Simulation summary

Formula & System & Method & Remark & Result \\
\hline
first transition state of Sn-O bond breaking in the aqueous etching of SnO$_2$ by H$_2$SO$_4$ (modeled with the Sn(OH)$_3$-OSn(OH)$_3$ cluster) & 3 further explicit waters, etchant at 1 mol/L, its parts already together, a path on which the metal first binds the new group; at this point: Sn-O forms & B3LYP-D4/C-PCM & - & Sn-O distance (bond to the leaving group) 2.114 Å; magnitude of the imaginary frequency 48 cm-1; Sn-O distance (forming bond) 3.160 Å; angle between the forming bond and the bond to the leaving group 80 degrees \\
first transition state in the aqueous cleavage of the Sn-O bond of Sn(CH3)(OH)2-OSn(OH)2CH3 (a cluster model of a tin-oxo resist) by H2SO4 & 3 further explicit waters, etchant at 1 mol/L, its parts already together, a path on which the metal first binds the new group; at this point: Sn-O forms & B3LYP-D4/C-PCM & - & Sn-O distance (bond to the leaving group) 2.128 Å; magnitude of the imaginary frequency 53 cm-1; Sn-O distance (forming bond) 2.808 Å; angle between the forming bond and the bond to the leaving group 60 degrees \\
gaseous SnOF⁺ & singlet, cation of: fluorooxotin & ωB97X-D3(BJ) & a ground state's spin is unsure & Sn-O distance 1.774 Å; Sn-F distance 1.829 Å; F-Sn-O angle 180 degrees \\
transition state in the aqueous cleavage of the Sn-O bond of Sn(OH)3-OSn(OH)3 (a cluster model of SnO2) by water & 3 further explicit waters, in pure water, hydrolysis; at this point: Sn-O breaks & B3LYP-D4/C-PCM & - & Sn-O distance (bond to the leaving group) 3.401 Å; magnitude of the imaginary frequency 30 cm-1 \\
first intermediate in the aqueous cleavage of the Sn-O bond of Sn(OH)3-OGa(OH)2(H2O) (a cluster model of an oxide of In, Ga, Zn or Sn, such as IGZO or ITO) by H3PO4 & 3 further explicit waters, etchant at 1 mol/L, a path on which the metal first binds the new group; at this point: with the bond whole and a new group other than water on the metal & B3LYP-D4/C-PCM & - & Sn-O distance (bond to the leaving group) 2.107 Å \\
second intermediate in the aqueous cleavage of the Sn-O bond of Sn(OH)3-OGa(OH)2(H2O) (a cluster model of an oxide of In, Ga, Zn or Sn, such as IGZO or ITO) by H2O2 (keeping its O-O bond) & 3 further explicit waters, etchant at 1 mol/L, a path on which the metal first binds the new group; at this point: with the bond whole and a new group other than water on the metal & B3LYP-D4/C-PCM & - & Sn-O distance (bond to the leaving group) 2.115 Å \\
the second transition state in the aqueous cleavage of the Sn-O bond of Sn(OH)3-OSn(OH)3 (a cluster model of SnO2) by HF & 3 further explicit waters, etchant at 1 mol/L, a path on which the metal first binds the new group; at this point: Sn-O breaks & B3LYP-D4/C-PCM & - & Sn-O distance (bond to the leaving group) 3.132 Å; magnitude of the imaginary frequency 57 cm-1 \\
third transition state in the aqueous cleavage of the Sn-O bond of Sn(OH)3-OSi(OH)3 (a cluster model of a silicate of Sn) by H3PO4 & 3 further explicit waters, etchant at 1 mol/L, a path on which the metal first binds the new group; at this point: Sn-O breaks & B3LYP-D4/C-PCM & the vibrations don't confirm a saddle & Sn-O distance (bond to the leaving group) 3.149 Å; magnitude of the imaginary frequency 25 cm-1 \\